Computed values

Compound & Space group & Functional & Remark & Result \\
\hline
CsCdAs & P4/nmm & SevenNet-0 (machine-learned potential) & - & single-crystal elastic constant C11 22.90 GPa; single-crystal elastic constant C12 6.58 GPa; single-crystal elastic constant C13 6.95 GPa; single-crystal elastic constant C33 3.46 GPa; single-crystal elastic constant C44 7.12 GPa \\
tetragonal intermetallic NiIn$_{6}$ & #123 & SevenNet-0 (machine-learned potential) & - & single-crystal elastic constant C11 60.43 GPa; single-crystal elastic constant C12 45.54 GPa; single-crystal elastic constant C13 38.75 GPa; single-crystal elastic constant C33 54.70 GPa; single-crystal elastic constant C44 -4.90 GPa \\
cubic potassium thallium aluminum fluoride KTl$_{2}$AlF$_{6}$ & #225 & GGA-PBEsol & doubtful: the cell is unstable against strain in DFT & single-crystal elastic constant C11 93.67 GPa; single-crystal elastic constant C12 24.48 GPa; single-crystal elastic constant C44 -6.09 GPa \\
ScAgCuSn & F-43m & SevenNet-l3i5 (machine-learned potential) & - & single-crystal elastic constant C11 82.61 GPa; single-crystal elastic constant C12 85.87 GPa; single-crystal elastic constant C44 24.63 GPa \\